Calculated properties

LuTaO4 (P21/c), neutral Ta interstitial, 48-atom cell; TASK; total spin moment per cell: 1 Bohr magnetons; highest spin magnetic moment among all atomic sites: 0.362 Bohr magnetons
KIBr2 (No. 166), bromine-site selenium, 1 of 14 replaced; r²SCAN+rVV10; total spin moment per cell: 1 Bohr magnetons; highest spin magnetic moment among all atomic sites: 0.356 Bohr magnetons
Ca2MnSbO6 (No. 11), manganese-site zinc, 1 of 4 replaced; PBEsol (remark: not the ground state); total spin moment per cell: 11 Bohr magnetons; highest spin magnetic moment among all atomic sites: 3.187 Bohr magnetons
Al3NP2 (P3m1), neutral Al vacancy (site 6 of 6), 48-atom cell; r²SCAN+SOC (remark: doubtful: the moment doesn't fit the electron count, so bands are partly filled on this k-mesh); total spin moment per cell: 1.985 Bohr magnetons; highest spin magnetic moment among all atomic sites: 0.438 Bohr magnetons; largest single-atom μ_orb (magnitude): 0.000 Bohr magnetons
TaCrP (tantalum chromium phosphide) (No. 157), neutral oxygen interstitial, 27-atom simulation cell; HSE06 (remark: doubtful: the run may have ended in a false, metastable or unconverged electronic or spin state); total spin moment per cell: 0.475 Bohr magnetons; highest spin magnetic moment among all atomic sites: 1.161 Bohr magnetons
TlBr2I (No. 194), iodine-site sulfur, 1 of 8 replaced; r²SCAN; total spin moment per cell: 1 Bohr magnetons; highest spin magnetic moment among all atomic sites: 0.567 Bohr magnetons
ilmenite NiTiO3 (No. 148), nickel-site tin, x_Sn = 25%; r²SCAN (remark: not the ground state); total spin moment per cell: 6 Bohr magnetons; highest spin magnetic moment among all atomic sites: 1.675 Bohr magnetons
K3ScCl6 (potassium scandium chloride) (No. 148), scandium-site lead, 1 of 4 replaced; PBEsol; total spin moment per cell: 1 Bohr magnetons; highest spin magnetic moment among all atomic sites: 0.207 Bohr magnetons
Ag2BiInS4 (silver bismuth indium sulfide) (No. 31), indium-site tin, 1 of 4 replaced; r²SCAN; total spin moment per cell: 0.979 Bohr magnetons; highest spin magnetic moment among all atomic sites: 0.129 Bohr magnetons
MnCoPt6 (P4/mmm), Ga substituting for Co, 1 in 4; r²SCAN+rVV10 (remark: not the ground state; doubtful); total spin moment per cell: 28.83 Bohr magnetons
Lu2ZnO4 (lutetium zinc oxide) (No. 12), neutral lutetium self-interstitial, 28-atom simulation cell; WC; total spin moment per cell: 1 Bohr magnetons; highest spin magnetic moment among all atomic sites: 0.231 Bohr magnetons
PbCo2F6 (lead cobalt fluoride) (No. 162), neutral cobalt self-interstitial, 27-atom simulation cell; PBEsol; total spin moment per cell: 19 Bohr magnetons; highest spin magnetic moment among all atomic sites: 2.445 Bohr magnetons
FeSi-type RuSi (P213), Ir substituting for Ru, 12.5% Ir; PBEsol; total spin moment per cell: 0.990 Bohr magnetons; highest spin magnetic moment among all atomic sites: 0.128 Bohr magnetons
hexagonal Gd2O3 (No. 164), gadolinium-site zirconium, 1 of 12 replaced; PBEsol; total spin moment per cell: 76 Bohr magnetons; highest spin magnetic moment among all atomic sites: 6.800 Bohr magnetons
RaAlO6I (No. 149), neutral iodine self-interstitial, 27-atom simulation cell; SCAN (remark: doubtful: the cell's symmetry or starting geometry may have kept it from a lower structure); total spin moment per cell: 1 Bohr magnetons; highest spin magnetic moment among all atomic sites: 0.513 Bohr magnetons
CsH4AlO2F4 (No. 15), neutral vacant fluorine site (site 1 of 2), 24-atom simulation cell; r²SCAN+D3(BJ)-ATM; total spin moment per cell: 1 Bohr magnetons; highest spin magnetic moment among all atomic sites: 0.046 Bohr magnetons
M'-YTaO4 (No. 13), tantalum-site rhodium, 1 of 4 replaced; r²SCAN; total spin moment per cell: 2 Bohr magnetons; highest spin magnetic moment among all atomic sites: 1.008 Bohr magnetons
tetragonal SrHfO3 (I4/mcm), Rh substituting for Hf, 1 in 6; r²SCAN; total spin moment per cell: 1.002 Bohr magnetons; highest spin magnetic moment among all atomic sites: 0.615 Bohr magnetons
BiCrS3 (bismuth chromium sulfide) (No. 2), bismuth-site tin, 1 of 6 replaced; rVV10 (remark: doubtful: the moment doesn't fit the electron count, so bands are partly filled on this k-mesh); total spin moment per cell: 17.21 Bohr magnetons; highest spin magnetic moment among all atomic sites: 2.832 Bohr magnetons
Fr4ZnP2 (francium zinc phosphide) (No. 166), phosphorus-site silicon, 1 of 8 replaced; EV93; total spin moment per cell: 1 Bohr magnetons; highest spin magnetic moment among all atomic sites: 0.169 Bohr magnetons
CdMnBr4 (cadmium manganese bromide) (No. 166), manganese-site gallium, 1 of 4 replaced; rev-vdW-DF2 (remark: doubtful: the moment doesn't fit the electron count, so bands are partly filled on this k-mesh); total spin moment per cell: 14.21 Bohr magnetons; highest spin magnetic moment among all atomic sites: 4.372 Bohr magnetons
MnPSe4 (C2/m), As substituting for Se (next to 1 Mn and 2 P), 1 in 24; HSE06; total spin moment per cell: 15.53 Bohr magnetons; highest spin magnetic moment among all atomic sites: 3.630 Bohr magnetons
delafossite CuAlO2 (R-3m), Pb substituting for Al, 1 in 13; PBEsol; total spin moment per cell: 1 Bohr magnetons; highest spin magnetic moment among all atomic sites: 0.168 Bohr magnetons
V3MnO8 (vanadium manganese oxide) (No. 5), neutral vacant oxygen site (site 1 of 4), 24-atom simulation cell; HISS (remark: not the ground state); total spin moment per cell: 12 Bohr magnetons; highest spin magnetic moment among all atomic sites: 4.145 Bohr magnetons
Ba2SiS4 (No. 11), silicon-site gallium, 1 of 4 replaced; LDA (remark: doubtful); total spin moment per cell: 0.324 Bohr magnetons; highest spin magnetic moment among all atomic sites: 0.047 Bohr magnetons
SrSnO3 (strontium tin oxide) (No. 11), neutral hydrogen interstitial, 30-atom simulation cell; r²SCAN+rVV10; total spin moment per cell: 1 Bohr magnetons; highest spin magnetic moment among all atomic sites: 0.176 Bohr magnetons
Mg3CdSn2O8 (Imm2), N substituting for O (next to 1 Cd, 2 Mg and 1 Sn), 1 in 16; DD-PBE0; total spin moment per cell: 1 Bohr magnetons
post-perovskite MgGeO3 (Cmcm), Ta substituting for Mg, 1 in 6; PBEsol (remark: doubtful); total spin moment per cell: 0.332 Bohr magnetons; highest spin magnetic moment among all atomic sites: 0.081 Bohr magnetons
MgTiF6 (magnesium titanium fluoride) (No. 225), magnesium-site indium, 1 of 4 replaced; v2-sregTM; total spin moment per cell: 1 Bohr magnetons; highest spin magnetic moment among all atomic sites: 0.303 Bohr magnetons
ordered In0.375Ga0.625Se0.5S0.5 (No. 156), selenium-site bromine (site 2 of 4), 1 of 12 replaced; MS1 (remark: doubtful: the moment doesn't fit the electron count, so bands are partly filled on this k-mesh); total spin moment per cell: 0.875 Bohr magnetons; highest spin magnetic moment among all atomic sites: 0.121 Bohr magnetons
RhF3 (rhodium fluoride) (No. 227), fluorine-site oxygen, 1 of 24 replaced; r²SCAN; total spin moment per cell: 1 Bohr magnetons; highest spin magnetic moment among all atomic sites: 0.433 Bohr magnetons
tiemannite (HgSe), selenium-site tin, x_Sn = 25%; r²SCAN+D3(BJ) (remark: doubtful: the moment doesn't fit the electron count, so bands are partly filled on this k-mesh); total spin moment per cell: 1.295 Bohr magnetons; highest spin magnetic moment among all atomic sites: 0.248 Bohr magnetons